Simulation summary

BCl$_{3}$ on CH$_{3}$-passivated amorphous SiO$_{2}$ with 4.1 Si-bound CH$_{3}$ groups per square nanometre, molecularly adsorbed at 0.69 per nm²
functional: HSE06-D3//r2SCAN+rVV10
remark: not checked against measurements; one small patch, and a learned potential made the glass; at best metastable, as a reacted form is lower in r2SCAN+rVV10
adsorption energy E$_{ads}$ (negative = exothermic): -0.57 eV

HfO$_{2}$ [Pca2$_{1}$, No. 29], nitrogen at the oxygen position, Wyckoff 4a site, coordinated by 3 Hf and 1 O, mean neighbour distance 2.21 Å
functional: DD-RSH-CAM
remark: a further charge may be stable; this method missed its lab check
lower end of the stable charge-state range: -1 e

amorphous In-Ga-Zn-O (In:Ga:Zn = 10:1:1), O atom (of a hydroxyl; neighbours In at 2.08 Å (which has 5 O), In at 2.13 Å (6 O); H at 0.970 Å; 0.97 Å from the defect) at interstitial H (charge +1; as a hydroxyl; nearest metals In at 2.5 Å, In at 2.7 Å, Ga at 2.7 Å, In at 2.8 Å and In at 2.9 Å)
functional: LAK on r2SCAN geometries
remark: such values missed their lab check; a learned potential made the glass; includes a lasting rearrangement of the glass
¹⁷O QCC (C_Q): -5.93 MHz
quadrupole asymmetry parameter η: 0.71

Si dangling bond (backed by three O) with added OH near the interface of nitrided SiO2 on Si(001), z = 5.9 Å into amorphous SiO$_{2}$, with z = 0 at interface 1
functional: HISS
remark: one site in one model; shallow levels aren't counted; a lower structure may be missing
stable charge state throughout the Si band gap: 0.00 e